Computed values

## Mg-doped polar orthorhombic Hf0.25Zr0.75O2 (Pca2₁) with Mg on 3.12% of cation sites and charge-compensating vacancies on 1.56% of O sites, no applied stress, one quasirandom Zr24Hf7MgO63 supercell, single-domain homogeneous reversal by way of the T phase (P4_2/nmc)
DFT-PBEsol results
remark: the same calculation in r2SCAN+rVV10 missed its lab check; real films switch at far lower fields
intrinsic Ec from the steepest slope of the path (forward): 9.9 MV/cm
backward intrinsic coercive field (maximum-slope estimate from the switching path): 8.1 MV/cm

## Al(N(CH3)2)2(acac)* dissociation into Al(N(CH3)2)2* and acac* on Al/Ru-terminated RuAl(110), acac: acetylacetonate
rev-vdW-DF2 results
remark: this method missed its lab check
reaction barrier measured from the adsorbed reactant: 0.69 eV
transition-state energy referenced to the vapour-phase reactant: -2.27 eV

## alpha-beryllium oxide, point defect Cr_Be, defect charge -1, spin magnetic moment 5 μB
HSE06 (partly with r²SCAN force constants) + T-matrix results
remark: not checked against measurements; the defect's scattering is probably a little low; a charged defect's resonance can depend on the cell's size; leaves out scattering by the defect's spin or reorientation
lowest frequency of resonant phonon scattering, identified from phase shifts, sharp or broad: 3.9 THz

## a-InGaO (In:Ga = 2:1), O atom (neighbours Ga at 1.85 Å (which has 4 O), In at 2.14 Å (5 O), In at 2.32 Å (6 O), In at 2.33 Å (6 O)), quenched structure 6, no defects
r²SCAN ΔSCF results
remark: not checked against measurements; a learned potential made the glass
O 1s core-level binding energy shift relative to the O average in the defect-free film: 0.17 eV

## dissociation of adsorbed CH3Cl into adsorbed CH3 and Cl on Rh(100)
harmonic transition-state theory on rev-vdW-DF2 results
remark: this method missed its lab check on barriers
log10 of the forward rate constant in s⁻¹ at 200 °C: 7.0
log10 of the forward rate constant in s⁻¹ at 300 °C: 8.1
log10 of the forward rate constant in s⁻¹ at 400 °C: 8.9
log10 of the site-normalized backward rate constant in s⁻¹ at unit coverages, 300 °C: -4.9
log10 of the reaction probability per incident gas molecule at 300 °C: -1.6

## ordered GeSe0.75S0.25 (#2), point defect O_S, chemically ordered alloy
r²SCAN+rVV10 with HSE06 band edges results
only stable charge state q: 0.00 e

## amorphous multicomponent oxide with In, Ga and Zn cations in a mole ratio of 10:1:1, O atom (bonded to 4 In; 1.64 Å from the defect) at an O vacancy (charge +2; the missing O was bonded to 4 In; nearest metals In at 2.0 Å, In at 2.2 Å, In at 2.3 Å, In at 2.3 Å and Ga at 3.4 Å)
DFT (r2SCAN) results
remark: not checked against measurements; a learned potential made the glass; without the cell's charged background, about 0.2 eV higher per unit of positive charge; with the core hole its sign may differ
initial-state O 1s core-level shift (CLS) from the mean O binding energy in the defect-free film: 0.38 eV
change in the atom's initial-state O 1s binding energy on introducing the defect: 0.40 eV

## amorphous HfO2 on amorphous InGaZn4O7, O atom (bonded to 2 Zn at 1.95 to 1.97 Å and 1 Hf at 2.06 Å; 3.1 Å from the defect's centre; 0.5 Å into the amorphous InGaZn4O7 from the interface) at an O vacancy (charge 0; 2.7 Å into the amorphous InGaZn4O7 from the interface) in a stack
r²SCAN ΔSCF on HSE06 geometries results
remark: atoms' shifts narrowly missed their lab check; one small model of the interface
O 1s BE shift (reference: mean peak position inside the amorphous InGaZn4O7, defect absent): -0.28 eV

## parallel bilayer of WSi2N4 sliding from AbBcBbA BcCaCcB to AbBcBbA CaAbAaC stacking, +4% equibiaxial strain, bottom-up stacking notation, uppercase anions
DFT (LDA) results
remark: not checked against measurements
2D stiffness coefficient C11 of a single layer: 448.1 N/m
2D stiffness coefficient C12 of a single layer: 99.4 N/m

## amorphous In-Ga-Zn oxide (In:Ga:Zn = 1:1:4), In atom (neighbours O at 2.10, 2.11, 2.12, 2.18 and 2.19 Å; nearest metal Zn at 3.03 Å; 5.19 Å from the defect) at an O vacancy with one H 2.5 Å away (charge 0; as H on metal; the missing O was bonded to 1 In, 1 Ga and 2 Zn; the metals nearest to the vacant site are Ga at 1.8 Å, Zn at 2.1 Å, In at 2.4 Å, Zn at 2.5 Å and Ga at 3.3 Å)
HSE06 on r²SCAN geometries results
remark: not checked against measurements; a learned potential made the glass; this method's Ga and In couplings were 30 to 70% too small in two measured radicals; the isotropic part lacks core polarization; this form is never the stable one in HSE06
¹¹⁵In hyperfine tensor average (Axx + Ayy + Azz)/3: 37.0 MHz
¹¹⁵In hyperfine interaction along the principal axis of weakest coupling: 35.7 MHz
principal ¹¹⁵In hyperfine coupling constant of intermediate magnitude: 35.9 MHz
largest-magnitude principal value of the ¹¹⁵In hyperfine tensor: 39.3 MHz

## borophosphosilicate glass with a 3:2:14 molar ratio of boron to phosphorus to silicon (model composition Si28B6P4O75), reaction P-O + HBr → P-Br + H-O of one molecule with one P-O bond, attack at P with 4 O nearest neighbors, breaking a typical 1.58 Å bond to O, which has 1 B and 1 P as neighbors and a bond angle of 140°
r²SCAN on r²SCAN+rVV10 geometries results
remark: not checked against measurements; the glass is a bond-switching model
initial-state energy (molecule next to the bond) referenced to the free gas and the bare glass: -0.09 eV

## orthorhombic germanium selenide, point defect Pd_i
r²SCAN+rVV10 with HSE06 band edges results
remark: a lower state may be missing; a charge may not be stable
zero-phonon line for electron capture in charge state +1: 1.02 eV

## the reactant complex of the gas-phase protolysis SiCl(CH3)2(N(CH3)2) + HCl → SiCl2(CH3)(N(CH3)2) + CH4, singlet
PBE0-D3(BJ)//ωB97X-D3(BJ) results
remark: not checked against measurements
H_rel (298 K, separated reactants as zero): -45.5 kJ mol⁻¹

## a-GaZnO (Ga:Zn = 5:1), O atom (bonded to 2 Ga and 1 Zn; 3.62 Å from the defect) at an O vacancy (charge +2; the missing O was bonded to 3 Ga; nearest metals Ga at 2.6 Å, Ga at 2.7 Å, Ga at 2.8 Å, Ga at 3.0 Å and Ga at 3.4 Å)
LAK on r²SCAN geometries results
remark: such values missed their lab check; a learned potential made the glass
NQCC C_Q for ¹⁷O: 4.23 MHz

## gas-phase dissociative ionization e⁻ + Mg(OH)(Me-amd) → Mg(Me-amd)⁺ + OH + 2 e⁻, Me-amd: N,N'-dimethylacetamidinato
CCSD(T)//ωB97X-D3(BJ) results
remark: not checked against measurements
minimum energy thermochemically required for the reaction at 0 K: 10.76 eV

## V_O near the interfaces of SiO2 on polar-terminated GaN, 3.0 Å into the amorphous SiO2 from interface 1, the Ga face, (0001), of GaN against SiO2, total charge 0, reaction: Si-Si + H2O → Si-OH + H-Si
DFT (r2SCAN) results
remark: one path at one site in one model; may include a change elsewhere in the stack; only H's modes are counted; not checked against measurements
forward-barrier shift from zero-point motion with hydrogen: -0.158 eV
zero-point energy correction to the forward activation energy, with deuterium: -0.112 eV
zero-point correction to the reverse barrier with hydrogen: -0.097 eV
change in reverse barrier height due to zero-point energy, D case: -0.068 eV
ZPE correction to the reaction energy (H): -0.062 eV
ΔZPE of reaction for D: -0.044 eV

## α-cristobalite SiO2(101) with a single-silanol density of 4.9 nm⁻², reaction O-Sn(NMe2)3* + H2O2 → O-Sn(NMe2)2(OOH)* + HNMe2 (co-reactant's ligand exchange; following O-H* + Sn(NMe2)4 → O-Sn(NMe2)3* + HNMe2; the grafted Sn is bonded to one O of the surface), 1.63 nm² surface cell
RPBE//r²SCAN+rVV10 results
remark: r2SCAN+rVV10 missed its lab check on barriers
transition-state energy above the adsorbed reactants: 0.40 eV
ΔE‡ relative to separated reactants: 0.06 eV
transition-state energy relative to the adsorbed products: 0.49 eV
overall activation energy (maximum energy increase from any state to any later state, including desorption): 0.40 eV

## gallium nitride, Al_Ga-F_i, charge 0, spin 1/2, about Cs symmetry, nucleus: N with 3 Ga at 1.88 to 1.94 Å and 1 F at 2.10 Å, with the most spin
r²SCAN on HSE06 geometries results
remark: this charge is never the stable one; in a test radical the isotropic part was over 25% off the all-electron value
¹⁴N isotropic hyperfine coupling constant: 58.6 MHz
axial part b of the ¹⁴N hyperfine interaction (A∥ = a_iso + 2b): 39.2 MHz

## titanium monosilicide (#62), Co diffusion via vacancies, Ti-site substitution plus Ti vacancy, b < c < a cell convention, element-rich limits at the elemental phases or spontaneous vacancy onset, ignoring other compounds
PBEsol on r²SCAN geometries results
remark: the same calculation in r2SCAN missed its lab check; diffusion in real samples may be far faster
Q with thermal equilibrium vacancies (Ti-rich limit): 6.26 eV
Q with thermal equilibrium vacancies (Si-rich limit): 4.55 eV

## amorphous multicomponent oxide with In, Ga and Zn cations in a mole ratio of 1:1:2, O atom (of a hydroxyl; neighbours Ga at 1.87 Å (which has 4 O), In at 2.16 Å (5 O); H at 1.006 Å; 1.01 Å from the defect) at interstitial H (charge +1; as a hydroxyl; nearest metals Ga at 2.5 Å, Zn at 2.6 Å, Ga at 2.7 Å, In at 2.7 Å and In at 2.8 Å), broadening = 1 eV, energy calibrated to expt. ZnO peak
r²SCAN with half a core hole results
remark: not checked against measurements; a learned potential made the glass; includes a lasting rearrangement of the glass
O K-edge absorption cross section at the 1st of 3 peaks: 0.75 Mb
σ_abs at O K-edge peak 2 of 3: 0.77 Mb
O K-edge XANES peak cross-section (peak 3 of 3): 1.46 Mb

## uncoated rutile-phase TiO2(110), ordered monolayer of the sulfonic acid C10H5F17O3S (R-SO3H → RSO3* + H*, R = 1H,1H,2H,2H-perfluorodecyl, H* on a surface anion), coverage 2.09 molecules nm⁻², 2 per surface cell
rev-vdW-DF2 results
remark: this kind of calculation missed its lab check; sensitive to the slab's thickness; such tilts were far too large
average inclination of the tails to the substrate normal: 60 °

## a-GaZnO (Ga:Zn = 1:5), Zn atom (bonded to 4 O; 3.45 Å from the defect) at an O vacancy holding one H (charge +1; as H on metal; the missing O was bonded to 4 Zn; nearest metals Zn at 1.6 Å, Zn at 2.0 Å, Zn at 2.1 Å, Zn at 2.9 Å and Zn at 3.5 Å)
LAK on r²SCAN geometries results
remark: such values missed their lab check; a learned potential made the glass
QCC C_Q for Zn-67: 13.4 MHz

## isolated slab with 2 metal-atom layers built from bulk ferroelectric Pca21 HfO2 in the (001) orientation, polar c axis, 1×2 supercell, 1 O²⁻ added to the positive surface and as many removed from the negative surface per 52 Å² cell, surfaces labeled by the as-cut polarization
LDA on r²SCAN+rVV10 geometries results
remark: not checked against measurements; the film left that phase as it relaxed, and what it became depends on the search; rough, as the bare film leaves this phase
energy of the modified slab minus that of the bare slab, per pair of charges added to the faces: -1.271 eV

## aluminum nitride, Ga_Al-Zn_Al, charge +1, spin 1, about Cs symmetry, nucleus: N with 2 Al at 1.90 Å, 1 Ga at 1.98 Å and 1 Zn at 2.11 Å, 3.25 Å from the atom with the most spin
r²SCAN on HSE06 geometries results
¹⁴N NQCC: 4.04 MHz
∫(ρ↑ − ρ↓) dV over the atom's Voronoi cell: 0.485 electrons